Calculated properties

CdFeI4 [I-4]; r2SCAN+U+rVV10; m* of holes parallel to the (001) plane 2.5 mₑ; hole effective mass along [001] 2.8 mₑ
C16H18Cl2N4 [P-1]; r2SCAN+rVV10; hole effective mass mh* at 9° from the (100) normal 9.1 mₑ; mh* (9° from b) 12 mₑ
BiCl4K [C2/c]; r2SCAN+rVV10; hole effective mass along [10−1] 2.1 mₑ; hole effective mass at 10° from [101] 6.3 mₑ; effective hole mass parallel to b 6.3 mₑ
Cs4KTl3Br8 [R-3m]; r2SCAN+rVV10; m* of holes parallel to the (001) plane 2.3 mₑ; hole effective mass along [001] 2.8 mₑ
CuF2 [C2/m]; DFT-r2SCAN; effective hole mass parallel to b 3.0 mₑ; hole effective mass at 3 degrees from the crystallographic c direction 4.6 mₑ; hole effective mass mh* at 3° from the (100) normal 36 mₑ
C5H6MnN2O6 [P21/c]; r2SCAN+U+rVV10; hole effective mass at 15 degrees from the crystallographic c direction 8.1 mₑ; hole effective mass mh* at 15° from the (100) normal 11 mₑ
Cr2F2Li3O8P2 [P-1]; r2SCAN+U; hole effective mass at 3 degrees from the crystallographic c direction 3.9 mₑ; effective mass of holes at 10° to the ac-plane normal 20 mₑ
ZnAu2F8 [P4/mcc]; DFT-r2SCAN; m* of holes parallel to the (001) plane 2.8 mₑ; hole effective mass along [001] 2.3 mₑ
H6Li2O6Pt [P21/c]; DFT-r2SCAN; hole effective mass at 2° from the a axis 10 mₑ; effective hole mass parallel to b 16 mₑ; hole eff. mass (2° from ab-plane normal) 33 mₑ
BaIO2Sb [Cmcm]; r2SCAN+rVV10; hole effective mass along the a axis 1.5 mₑ; hole effective mass along [001] 1.9 mₑ
F6Li2NaTl [R3]; DFT-r2SCAN; m* of holes parallel to the (001) plane 11 mₑ; hole effective mass along [001] 8.6 mₑ
F6ReTl [C2/m]; DFT-r2SCAN; hole effective mass at 3° from the a axis 3.6 mₑ; hole eff. mass (3° from ab-plane normal) 4.1 mₑ; effective hole mass parallel to b 46 mₑ